Calculated properties

* lacunar spinel GaNb4S8, r2SCAN structure: r²SCAN+SOC + Boltzmann transport with a constant relaxation time (remark: the same calculation in r2SCAN missed its lab check on Hall coefficients for a constant mean free path) ordinary R_H at 295 K (low-field limit, negative if electron-like) -16.5 ×10⁻¹⁰ m³/C
* aqueous conversion of [CdCl3(H2O)3]⁻ (distorted octahedral, singlet) to [CdCl3(H2O)]⁻ (tetrahedral, singlet), balanced by liquid water: PBE0-D3(BJ)/SMD//B3LYP-D4 with no outer waters (remark: not checked against measurements) ΔG°(25 °C) -30.9 kJ mol⁻¹
* Ru in P63/mmc, step along [-12-10] on the (10-10) surface, unreconstructed, terrace ending in a close pair of planes, one layer high, from the vicinal (40-41) surface with terraces 16.9 Å wide, second lowest-energy edge termination in PBEsol, whose least coordinated atom is Ru with 6 neighbours, mean over the Ru atoms with 8 neighbours within 3.15 Å: DFT-PBEsol displacement Δz from the ideal bulk site along the outward normal of the vicinal surface -0.12 Å, average relative bond-length change Δd/d_bulk -1.4 %, occupied d-band center relative to the Fermi level -2.66 eV
* gaseous MoClBr⁻, sextet, anion of: bromochloromolybdenum: ωB97X-D3(BJ) d(Mo–Cl) 2.429 Å, d(Mo–Br) 2.569 Å, angle subtended at Mo by Br and Cl 180 degrees